Computed values

Crystal & Symmetry & System & Theory & Result \\
\hline
TaNbCS & Imm2 & (010) slab, 4.7 Å thin film & PBEsol & vacuum work function 4.5 eV \\
Fe$_{2}$CoNi$_{2}$ & Imm2 & - & MACE-MPA-0 (machine-learned potential) & elastic Debye temperature θ$_{D}$ 444.1 K \\